Calculated properties

formula  space group  system  functional  remark  result
rutile GeO$_2$  P4$_2$/mnm  substitutional carbon on the oxygen site (CO), q = -1, spin 1/2, defects at 1×10²⁶ m⁻³, phonon-electron scattering omitted, mean over crystal directions  PBEsol (partly with r2SCAN force constants) + T-matrix and Boltzmann transport  the same calculation in r2SCAN missed its lab check on dopants that give free carriers; the defect's scattering is probably a little low; leaves out scattering by the defect's spin or reorientation  lattice thermal conductivity at 300 K (free paths limited by boundaries to 20 nm) 12.9 W/(m K); lattice thermal conductivity at 300 K (free paths limited by boundaries to 100 nm) 22.8 W/(m K); lattice thermal conductivity at 300 K (free paths limited by boundaries to 1000 nm) 34.0 W/(m K)
corundum-type Ga$_2$O$_3$  -  aluminum interstitial (Al$_{\mathrm{i}}$), q = +3, without phonon-carrier scattering, orientational average  HSE06 (partly with r2SCAN force constants) + T-matrix and Boltzmann transport  the same calculation in r2SCAN missed its lab check on dopants that give free carriers; the defect's scattering is probably a little low  lattice thermal conductivity at 300 K (1e17 defects/cm³) 14.7 W/(m K); lattice thermal conductivity at 300 K (1e18 defects/cm³) 14.6 W/(m K); lattice thermal conductivity at 300 K (1e19 defects/cm³) 14.0 W/(m K); lattice thermal conductivity at 300 K (1e20 defects/cm³) 11.0 W/(m K); lattice thermal conductivity at 300 K (1e21 defects/cm³) 5.80 W/(m K)
ZnTe  F-43m  P on Te's site, charge -1, no free-carrier scattering, 1e20 defects/cm³  r2SCAN + T-matrix and Boltzmann transport  this method missed its lab check on dopants that give free carriers  lattice thermal conductivity at 300 K (with only the defect's mass change) 15.4 W/(m K)
diamond cubic Si  -  nitrogen interstitial (N$_{\mathrm{i}}$), q = -1, n$_{def}$ = 1 × 10²⁰ cm⁻³, no scattering by free carriers  r2SCAN + T-matrix and Boltzmann transport  this method missed its lab check on dopants that give free carriers; rough, as an atom is too loosely held to be harmonic; its structure depends on the supercell's size  lattice thermal conductivity at 300 K (free paths limited by boundaries to 20 nm) 14.5 W/(m K); lattice thermal conductivity at 300 K (free paths limited by boundaries to 100 nm) 29.6 W/(m K); lattice thermal conductivity at 300 K (free paths limited by boundaries to 1000 nm) 51.3 W/(m K)
cubic BAs  -  substitutional chlorine on the arsenic site (ClAs), q = +2, n$_{def}$ = 1 × 10²⁰ cm⁻³, no scattering by free carriers  r2SCAN + T-matrix and Boltzmann transport  this method missed its lab check on dopants that give free carriers; rough, as an atom is too loosely held to be harmonic  lattice thermal conductivity at 300 K (free paths limited by boundaries to 20 nm) 17.9 W/(m K); lattice thermal conductivity at 300 K (free paths limited by boundaries to 100 nm) 42.7 W/(m K); lattice thermal conductivity at 300 K (free paths limited by boundaries to 1000 nm) 66.2 W/(m K)
monoclinic HfO$_2$  -  substitutional arsenic on the oxygen site (AsO), O site with CN = 3, charge q = +1, As off-site after optimization, akin to a close interstitial–vacancy pair, carrier scattering excluded, defect conc. 1E20/cm³, directional avg.  PBEsol (partly with r2SCAN force constants) + T-matrix and Boltzmann transport  the same calculation in r2SCAN missed its lab check on dopants that give free carriers; the defect's scattering is probably a little low; the host's anharmonic force constants fit less well than usual  lattice thermal conductivity at 300 K (with only the defect's force-constant change) 9.25 W/(m K)
3C-SiC  F$\bar{4}$3m  substitutional magnesium on the carbon site (MgC), off-site Mg (Mg_i-vacancy-like), q = +1, total spin moment 1 μ$_B$, carrier scattering not included  r2SCAN + T-matrix and Boltzmann transport  this method missed its lab check on dopants that give free carriers; the defect's scattering is probably a little low; leaves out scattering by the defect's spin or reorientation; may not be converged in the phonon mesh; rough, as its electronic state depends on the k-points  lattice thermal conductivity at 300 K (1e17 defects/cm³) 501 W/(m K); lattice thermal conductivity at 300 K (1e18 defects/cm³) 469 W/(m K); lattice thermal conductivity at 300 K (1e19 defects/cm³) 334 W/(m K); lattice thermal conductivity at 300 K (1e20 defects/cm³) 147 W/(m K)
ZnInGaO4  R3m  interstitial F, ordered model, charge -1, no free-carrier scattering, 1e20 defects/cm³  PBEsol (partly with r2SCAN force constants) + T-matrix and Boltzmann transport  the same calculation in r2SCAN missed its lab check on dopants that give free carriers; the defect's scattering is probably a little low; the real, disordered material conducts heat much less well  lattice thermal conductivity at 300 K (along c) 15.1 W/(m K)
wurtzite GaN  P63mc  interstitial Cl, charge +1, no free-carrier scattering, 1e20 defects/cm³, averaged over directions  r2SCAN + T-matrix and Boltzmann transport  this method missed its lab check on dopants that give free carriers; the defect's scattering is probably a little low  lattice thermal conductivity at 300 K (free paths limited by boundaries to 20 nm) 15.0 W/(m K); lattice thermal conductivity at 300 K (free paths limited by boundaries to 100 nm) 29.4 W/(m K); lattice thermal conductivity at 300 K (free paths limited by boundaries to 1000 nm) 45.1 W/(m K)
sphalerite ZnSe  -  substitutional hydrogen on the selenium site (HSe), 1×10²⁰ cm⁻³ defects in the +1 charge state, H displaced from the lattice site on relaxation, without phonon–carrier scattering  HSE06 (partly with r2SCAN force constants) + T-matrix and Boltzmann transport  the same calculation in r2SCAN missed its lab check on dopants that give free carriers; the defect's scattering is probably a little low  lattice thermal conductivity at 300 K (free paths limited by boundaries to 20 nm) 2.99 W/(m K); lattice thermal conductivity at 300 K (free paths limited by boundaries to 100 nm) 4.83 W/(m K); lattice thermal conductivity at 300 K (free paths limited by boundaries to 1000 nm) 7.14 W/(m K)
zinc-blende InP  F-43m  Ni on In's site, charge -1, 2 unpaired electrons, no free-carrier scattering, 1e20 defects/cm³  r2SCAN + T-matrix and Boltzmann transport  this method missed its lab check on dopants that give free carriers; the defect's scattering is probably a little low; leaves out scattering by the defect's spin or reorientation  lattice thermal conductivity at 300 K (free paths limited by boundaries to 20 nm) 3.47 W/(m K); lattice thermal conductivity at 300 K (free paths limited by boundaries to 100 nm) 6.64 W/(m K); lattice thermal conductivity at 300 K (free paths limited by boundaries to 1000 nm) 10.6 W/(m K)
zinc-blende AlSb  -  substitutional carbon on the aluminum site (CAl), charge state -1, free-carrier scattering neglected  r2SCAN + T-matrix and Boltzmann transport  this method missed its lab check on dopants that give free carriers; the defect's scattering is probably a little low  lattice thermal conductivity at 300 K (1e17 defects/cm³) 62.7 W/(m K); lattice thermal conductivity at 300 K (1e18 defects/cm³) 62.0 W/(m K); lattice thermal conductivity at 300 K (1e19 defects/cm³) 55.9 W/(m K); lattice thermal conductivity at 300 K (1e20 defects/cm³) 31.7 W/(m K); lattice thermal conductivity at 300 K (1e21 defects/cm³) 10.3 W/(m K)
bixbyite In2O3  Ia-3  Pb on In's site, C2-symmetric In site, charge +1, no free-carrier scattering, 1e20 defects/cm³  PBEsol (partly with r2SCAN force constants) + T-matrix and Boltzmann transport  the same calculation in r2SCAN missed its lab check on dopants that give free carriers; the defect's scattering is probably a little low  lattice thermal conductivity at 300 K (with only the defect's force-constant change) 12.6 W/(m K)
α-Al2O3  R-3c  C on O's site, neutral, 2 unpaired electrons, 1e20 defects/cm³, averaged over directions  r2SCAN + T-matrix and Boltzmann transport  this method missed its lab check; leaves out scattering by the defect's spin or reorientation  lattice thermal conductivity at 300 K (with only the defect's mass change) 39.4 W/(m K); lattice thermal conductivity at 300 K (with only the defect's force-constant change) 36.9 W/(m K)
cubic diamond (C)  -  copper interstitial (Cu$_{\mathrm{i}}$), charge state -2, 1 unpaired electron, free-carrier scattering neglected  PBEsol (partly with r2SCAN force constants) + T-matrix and Boltzmann transport  the same calculation in r2SCAN missed its lab check on dopants that give free carriers; leaves out scattering by the defect's spin or reorientation; rough, as it's largely extrapolated to long waves; from a small supercell, whose images affect the defect strongly  lattice thermal conductivity at 300 K (1e21 defects/cm³) 72.8 W/(m K)
wurtzite AlN  P63mc  Ni on Al's site, charge -1, 2 unpaired electrons, no free-carrier scattering, 1e20 defects/cm³, averaged over directions  PBEsol (partly with r2SCAN force constants) + T-matrix and Boltzmann transport  the same calculation in r2SCAN missed its lab check on dopants that give free carriers; leaves out scattering by the defect's spin or reorientation; from a small supercell, whose images affect the defect strongly; sensitive to a small gap between the defect's levels  lattice thermal conductivity at 300 K (with only the defect's mass change) 201 W/(m K)
wurtzite InN  -  substitutional titanium on the indium site (TiIn), defects of charge +1 at 1×10²⁰ cm⁻³, no scattering by free electrons or holes, mean over crystal directions  HSE06 (partly with r2SCAN force constants) + T-matrix and Boltzmann transport  the same calculation in r2SCAN missed its lab check on dopants that give free carriers; the defect's scattering is probably a little low; from a small supercell, whose images affect the defect strongly  lattice thermal conductivity at 300 K (free paths limited by boundaries to 20 nm) 10.4 W/(m K); lattice thermal conductivity at 300 K (free paths limited by boundaries to 100 nm) 23.1 W/(m K); lattice thermal conductivity at 300 K (free paths limited by boundaries to 1000 nm) 45.7 W/(m K)
zinc-blende GaP  -  carbon interstitial (C$_{\mathrm{i}}$), charge state +1, 1 unpaired electron, free-carrier scattering neglected  HSE06 (partly with r2SCAN force constants) + T-matrix and Boltzmann transport  the same calculation in r2SCAN missed its lab check on dopants that give free carriers; the defect's scattering is probably a little low; leaves out scattering by the defect's spin or reorientation; from a small supercell, whose images affect the defect strongly  lattice thermal conductivity at 300 K (1e17 defects/cm³) 113 W/(m K); lattice thermal conductivity at 300 K (1e18 defects/cm³) 106 W/(m K); lattice thermal conductivity at 300 K (1e19 defects/cm³) 77.3 W/(m K); lattice thermal conductivity at 300 K (1e20 defects/cm³) 38.3 W/(m K); lattice thermal conductivity at 300 K (1e21 defects/cm³) 16.2 W/(m K)
GaSb-I  -  substitutional sulfur on the antimony site (SSb), q = +1, n$_{def}$ = 1 × 10²⁰ cm⁻³, no scattering by free carriers  PBEsol (partly with r2SCAN force constants) + T-matrix and Boltzmann transport  the same calculation in r2SCAN missed its lab check on dopants that give free carriers; the host's gap nearly or wholly closes in this functional  lattice thermal conductivity at 300 K (with only the defect's mass change) 23.7 W/(m K)
wurtzite ZnO  -  aluminum interstitial (Al$_{\mathrm{i}}$), q = +3, without phonon-carrier scattering, orientational average  r2SCAN + T-matrix and Boltzmann transport  this method missed its lab check on dopants that give free carriers; the defect's scattering is probably a little low; rough, as an atom is too loosely held to be harmonic; its structure depends on the supercell's size  lattice thermal conductivity at 300 K (1e17 defects/cm³) 47.9 W/(m K); lattice thermal conductivity at 300 K (1e18 defects/cm³) 46.6 W/(m K); lattice thermal conductivity at 300 K (1e19 defects/cm³) 38.7 W/(m K); lattice thermal conductivity at 300 K (1e20 defects/cm³) 19.6 W/(m K); lattice thermal conductivity at 300 K (1e21 defects/cm³) 6.44 W/(m K)